DFT results

Compound  Case  Functional  Remark  ΔE_ads for the molecularly adsorbed state (negative = stable) [eV]
amorphous SiO2 with 4.1 OH per nm²  MoF6 adsorbed on a full inhibitor layer of trimethoxy(propyl)silane (bound by Si(nPr)(OMe)3 + H* → SiC5H13O2* + CH4O; 2.8 per nm²), less one molecule per cell,, 1.45 nm² cell  optB88-vdW//r²SCAN+rVV10  not checked against measurements; one patch of a glass that a learned potential made; the slab has a lower form  -0.69
amorphous Si3N4 with 4.3×10¹⁴ cm⁻² NH2 and 4.3×10¹⁴ cm⁻² NH  bis(acetylacetonato)dioxomolybdenum adsorbed on a full inhibitor layer of acetic acid (bound by AcOH + NH2* → C2H3O2* + NH3; 4.3 per nm²), surface cell area 1.16 nm²  optB88-vdW//r²SCAN+rVV10  not checked against measurements; one patch of a glass that a learned potential made; the slab has a lower form  -1.26